First-principles data

BiMnO4 (I41/amd); r2SCAN+U; elastic modulus c11: 187 GPa; elastic modulus c12: 36.2 GPa; elastic modulus c13: 88.0 GPa; elastic modulus c33: 317 GPa; elastic modulus c44: 37.7 GPa; elastic modulus c66: 9.2 GPa
Os4Ba11O24 (#88); r²SCAN; elastic modulus c11: 150 GPa; elastic modulus c12: 70.7 GPa; elastic modulus c13: 64.2 GPa; elastic modulus c33: 135 GPa; elastic modulus c44: 37.5 GPa; elastic modulus c66: 35.8 GPa
Sn2CaSrO6 (#26); r²SCAN; elastic modulus c44: 86.6 GPa; elastic modulus c55: 98.2 GPa; elastic modulus c66: 84.4 GPa
FeSrLiF6 (#14); r2SCAN+U; elastic modulus c46: -10.4 GPa
KC2O2N5 (#2); r²SCAN; elastic modulus c24: -8.7 GPa; elastic modulus c25: 0.1 GPa; elastic modulus c26: -4.6 GPa; elastic modulus c34: -0.6 GPa; elastic modulus c35: -7.9 GPa; elastic modulus c36: 1.6 GPa
AuAgSe2 (#14); r²SCAN; elastic modulus c46: 3.1 GPa
orthorhombic FeLuO3 (#62); r2SCAN+U; elastic modulus c11: 369 GPa; elastic modulus c12: 153 GPa; elastic modulus c13: 146 GPa; elastic modulus c22: 267 GPa; elastic modulus c23: 127 GPa; elastic modulus c33: 320 GPa
ordered Ba0.5Sr0.5Si2 (#20); r²SCAN; elastic modulus c11: 112 GPa; elastic modulus c12: 18.8 GPa; elastic modulus c13: 46.0 GPa; elastic modulus c22: 127 GPa; elastic modulus c23: 40.6 GPa; elastic modulus c33: 92.8 GPa
CZTS (#111); r²SCAN; elastic modulus c11: 103 GPa; elastic modulus c12: 66.3 GPa; elastic modulus c13: 64.2 GPa; elastic modulus c33: 104 GPa; elastic modulus c44: 43.9 GPa; elastic modulus c66: 46.6 GPa
C9H10O3 (#4); r2SCAN+rVV10; elastic modulus c46: 4.2 GPa
Sn3PtIr2Y3 (#189); r²SCAN; elastic modulus c11: 196 GPa; elastic modulus c12: 67.5 GPa; elastic modulus c13: 118 GPa; elastic modulus c33: 126 GPa; elastic modulus c44: 64.0 GPa
KZrHP2O8 (#13); r²SCAN; elastic modulus c44: 29.5 GPa; elastic modulus c55: 11.7 GPa; elastic modulus c66: 37.5 GPa; elastic modulus c15: 1.2 GPa; elastic modulus c25: -10.7 GPa; elastic modulus c35: -1.0 GPa